DFT results

Within r²SCAN, monoclinic SrRuO4F [C2/m, monoclinic] is found to have a volume per atom of 17.3 Å^3/atom.
Within r²SCAN, tetragonal Zr2MoAg [P4/mmm, tetragonal] is found to have a ΔEf of -0.08 eV per atom.
Within r²SCAN, MnAgAuZn [F-43m] is found to have a reflectance dip wavelength of 420 nm and a reflectance at the local minimum of the reflection spectrum of 32 %.
monoclinic Sr2ZnSn2 [C2/m, monoclinic] was studied in r²SCAN, where its plasma frequency ωp equals 1.33 eV, its rms band velocity at the Fermi level equals 4.65 ×10⁵ m/s, its product of electrical resistivity ρ and carrier mean free path λ equals 139 ×10⁻¹⁶ Ω m², its lowest free-carrier plasma energy equals 1.02 eV, its maximum Drude plasma frequency equals 1.72 eV and its ρλ product along the best axis equals 87.0 ×10⁻¹⁶ Ω m².
Within r²SCAN, hexagonal LaIr [P63/mmc, hexagonal] is found to have a NN Ir–Ir separation of 2.89 Å and a La–Ir nearest-neighbor distance of 2.96 Å.
Within r²SCAN, Y2Fe2Rh2IrB4 [Fmmm] is found to have a shear modulus μ of 108 GPa, an E of 276 GPa, a Poisson ratio of 0.28, a crystal density of 8.74 g cm⁻³, a bulk modulus under hydrostatic loading of 207 GPa and a universal elastic anisotropy index of 0.04.
Within r²SCAN, tetragonal Ba2Pd4GaSn3 [P-4m2, tetragonal] is found to have a small-sphere absorption in water over the 400–700 nm range of 36 μm²/μm³ and a small-sphere absorption in water over the 700–1350 nm range of 4.9 μm²/μm³.
Within r²SCAN, FeNi6As [P4/mmm] (remark: metallic, and in good metals electrons carry most of the heat) is found to have a Pugh's ductility index (B/G) of 2.42, a longitudinal wave velocity of 5.80 km s⁻¹, a transverse speed of sound of 2.99 km s⁻¹, an average acoustic velocity of 3.35 km s⁻¹, a Debye temperature of 448 K and an amorphous limit of the lattice thermal conductivity of 1.3 W/(m K).
CuAl [Cm] was studied in r²SCAN, where its elastic tensor component C46 equals -16.7 GPa.
Within r2SCAN+rVV10, monoclinic Sr6Sb2PS [P21/c, monoclinic] is found to have a ⟨q_Bader⟩(Sr) of 1.37 e, a ⟨q_Bader⟩(Sb) of -2.20 e, a ⟨q_Bader⟩(P) of -2.16 e and a ⟨q_Bader⟩(S) of -1.65 e.
orthorhombic Rh2HfGe [Cmcm, orthorhombic] was studied in r²SCAN, where its ⟨q_Bader⟩(Rh) equals -0.91 e, its ⟨q_Bader⟩(Hf) equals 1.77 e and its ⟨q_Bader⟩(Ge) equals 0.04 e.
Within r2SCAN shifted to the HSE06 gap, monoclinic LiVO2(IO3)2 [P21/c, monoclinic] is found to have a photon energy at which the direct absorption coefficient reaches 1 μm⁻¹ of 4.28 eV, a theoretical onset energy in excess of the band gap Eg of 0.10 eV, a photon energy at which the direct absorption coefficient reaches 10 μm⁻¹ of 4.46 eV, an α at 589 nm (direct transitions only) of 0.00 per μm and an ideal PCE at 0.5 μm absorber thickness (direct transitions only) of 0.0 %.
tetragonal HfMnRh4Zn2 [P4/mmm, tetragonal] was studied in r²SCAN, where its K0 equals 192 GPa.
CaMgAgZn [F-43m] was studied in r²SCAN, where its perceptual lightness L* equals 93, its colour parameter a* equals -4, its b* value equals 15 and its C* (CIELAB color) equals 15.
Within r²SCAN, tetragonal ZrRhIn5 [P4/mmm, tetragonal] is found to have a N_4d(EF) of Zr in states/(eV·Zr atom) of 0.83, a N_4d(EF) of Rh in states/(eV·Rh atom) of 0.32, a N_5s(EF) of In in states/(eV·In atom) of 0.062 and a N_5p(EF) of In in states/(eV·In atom) of 0.19.
Within r2SCAN+rVV10, monoclinic ZnPSeS2 [C2/m, monoclinic] is found to have a mean Bader atomic volume of zinc of 11.7 Å3, a mean Bader atomic volume of phosphorus of 12.0 Å3, a mean Bader atomic volume of selenium of 28.4 Å3 and a mean Bader atomic volume of sulfur of 26.5 Å3.
Within r²SCAN, monoclinic NiRhPt [Cm, monoclinic] is found to have a N_3d(EF) of Ni in states/(eV·Ni atom) of 1.13, a N_4d(EF) of Rh in states/(eV·Rh atom) of 1.31 and a N_5d(EF) of Pt in states/(eV·Pt atom) of 0.76.
Within r²SCAN, monoclinic InAl2P3 [Cc, monoclinic] is found to have an effective mass of holes at 13° to the ab-plane normal of 0.42 mₑ, a valence-band hole effective mass at an angle of 13° to a of 0.67 mₑ and a hole effective mass along the b axis of 0.96 mₑ.
Within r²SCAN, tetragonal RuZn [P4/nmm, tetragonal] is found to have an avg. Im ε_inter for λ from 800 to 2500 nm of 23.
Within r²SCAN, monoclinic Ca3Pt3Ge [C2/m, monoclinic] is found to have a reflectance at a wavelength of 450 nm of 43 %, a reflectance at a wavelength of 550 nm of 48 %, a reflectance at a wavelength of 633 nm of 50 % and a reflectance at a wavelength of 650 nm of 51 %.
groatite (NaCaMn2(HPO4)2(PO4)) was studied in r2SCAN+U shifted to the HSE06 gap, where its RI (long-wavelength limit) equals 1.64, its high-frequency dielectric constant ε∞ equals 2.68, its index of refraction at 589 nm equals 1.65, its long-wavelength birefringence equals 0.033, its birefringence Δn at 589 nm equals 0.034 and its Abbe's number equals 69.
hexagonal Y2Au6Si3 [P-62m, hexagonal] was studied in r²SCAN, where its absorptive part of the interband relative permittivity at 0.5 eV equals 68, its absorptive part of the interband relative permittivity at 0.75 eV equals 54, its absorptive part of the interband relative permittivity at 1 eV equals 44, its absorptive part of the interband relative permittivity at 1.25 eV equals 33, its absorptive part of the interband relative permittivity at 1.5 eV equals 28 and its absorptive part of the interband relative permittivity at 2 eV equals 12.
omeiite (OsAs2) [Pnnm] was studied in r2SCAN + SOC, where its VB spin splitting equals 0.00 meV, its spin-splitting parameter α of the valence band equals 0.00 eV Å, its magnitude of the conduction-band spin splitting equals 0.00 meV and its conduction-band spin-splitting constant α equals 0.00 eV Å.
Within r²SCAN, alpha-LiFeO2-type lithium indium oxide is found to have an absolute value of eQV_zz/h at the indium nucleus of 23.5 MHz, a highest-frequency In NQR line of 3.91 MHz, an EFG Vzz (O) of -5.35 ×10²¹ V/m², a η of the EFG at O of 0.65, an absolute value of eQV_zz/h at the oxygen nucleus of 3.31 MHz and a highest-frequency O NQR line of 0.928 MHz.
Within r2SCAN+U, monoclinic CaFe3F9 [P21/m, monoclinic] is found to have a shear modulus μ of 30.1 GPa, an E of 79.0 GPa, a Poisson ratio of 0.31, a crystal density of 3.78 g cm⁻³, a bulk modulus under hydrostatic loading of 70.2 GPa and a universal elastic anisotropy index of 1.3.
Within r²SCAN, tetragonal CaYAu5Ga2 [P4/mmm, tetragonal] is found to have a spectral width of the indefinite-permittivity range of 0.00 eV and an avg. Im ε_inter for λ from 800 to 2500 nm of 41.
Within r2SCAN+rVV10, triclinic C2H3N3O4SZn [P-1, triclinic] is found to have a mh* along a of 7.2 mₑ and a mh* (3° from b*) of 45 mₑ.
Within r2SCAN+rVV10, orthorhombic SrNdCuSe3 [Cmcm, orthorhombic] (remark: 4f levels left out) is found to have an energy above the convex hull of 0.0 meV per atom and a crystal density of 5.83 g cm⁻³.
orthorhombic YCuSnS3 [Pnma, orthorhombic] was studied in r²SCAN, where its EFG Vzz (Sn) equals -6.00 ×10²¹ V/m² and its η of the EFG at Sn equals 0.83.
monoclinic K2Pb2USe6 [C2/m, monoclinic] was studied in r2SCAN+rVV10 shifted to the HSE06 gap, where its theoretical onset energy in excess of the band gap Eg equals 0.50 eV, its photon energy at which the direct absorption coefficient reaches 10 μm⁻¹ equals 2.35 eV, its α at 589 nm (direct transitions only) equals 0.29 per μm and its ideal PCE at 0.5 μm absorber thickness (direct transitions only) equals 14.9 %.
trigonal KAgMoCl6 [P-31c, trigonal] was studied in r2SCAN+U+rVV10, where its EFG Vzz (Mo) equals 13.9 ×10²¹ V/m², its η of the EFG at Mo equals 0.00, its absolute value of eQV_zz/h at the molybdenum nucleus equals 7.39 MHz, its highest-frequency Mo NQR line equals 2.22 MHz, its EFG Vzz (Cl) equals 11.0 ×10²¹ V/m² and its η of the EFG at Cl equals 0.61.
Within HSE06, monoclinic BaPd(PO4)2 [C2/m, monoclinic] is found to have a theoretical band gap of 2.61 eV.